Simulation summary

When Li6TaNbO8 (#2) is calculated with LDA (remark: doubtful: it includes the strain energy of another functional's geometry), the enthalpy of mixing ΔH_mix from the C2/m end members Li3TaO4 and Li3NbO4 is 0.131 meV per atom.